formula & space group & case & method & remark & result & measured \\
\hline
Fe-Ni-Mn compound Fe$_{4}$Ni$_{3}$Mn & Pmmm, #47 & - & DFT (PBEsol) & doubtful & volumetric mass density 8.797 g cm⁻³; mean distance to the closest neighbouring atom 2.452 Å; a 3.477 Å; b 3.557 Å; unit cell dimension c 6.935 Å; mean Ni-site bond distance (CN = 12) 2.477 Å & - \\
Hg$_{3}$Be$_{2}$Se$_{4}$Te & Imm2, #44 & - & HSE06 hybrid DFT & - & volumetric mass density 7.161 g cm⁻³; mean distance to the closest neighbouring atom 2.409 Å; a 4.084 Å; b 21.12 Å; unit cell dimension c 5.716 Å; mean Hg-site bond distance (CN = 4) 2.700 Å & - \\
CoNiAl6 & P-6m2 & - & r2SCAN meta-GGA & - & volumetric mass density 4.179 g cm⁻³; mean distance to the closest neighbouring atom 2.417 Å; a 4.133 Å; unit cell dimension c 7.507 Å; mean Ni-site bond distance (CN = 11) 2.591 Å & - \\
beta-oxygen & - & biaxial ε$_{∥}$ = +1%, (0001) plane & HSE06+D3 & - & volumetric mass density 1.372 g cm⁻³ & unstrained O2 (β, R-3m): density 1.495 g/cm³ (crystallographic) \\
Mg$_{3}$CdGeO$_{6}$ & R3m, #160 & - & r2SCAN meta-GGA & - & volumetric mass density 4.337 g cm⁻³; mean distance to the closest neighbouring atom 1.911 Å; a 3.341 Å; unit cell dimension c 42.05 Å; mean Ge-site bond distance (CN = 5) 1.907 Å & - \\
Mg$_{2}$AgCl$_{5}$ (magnesium silver chloride) & Cmcm, #63 & - & HSE06 hybrid DFT & - & volumetric mass density 2.964 g cm⁻³; mean distance to the closest neighbouring atom 2.480 Å; a 4.843 Å; b 12.34 Å; unit cell dimension c 12.52 Å; average Cl-site bond length (first coordination sphere) 2.511 Å & - \\
Cu$_{3}$BiO$_{4}$ (copper bismuth oxide) & P6$_{3}$/mmc, #194 & - & r2SCAN+D3(BJ) & - & volumetric mass density 7.171 g cm⁻³; mean distance to the closest neighbouring atom 2.009 Å; a 7.546 Å; unit cell dimension c 4.354 Å; mean Bi-site bond distance (CN = 4) 2.214 Å & - \\
Zn$_{2}$Ge (zinc germanide) & Fm-3m, #225 & - & r2SCAN meta-GGA & - & volumetric mass density 6.370 g cm⁻³; mean distance to the closest neighbouring atom 2.582 Å; a 5.963 Å; mean Zn-site bond distance (CN = 4) 2.582 Å & - \\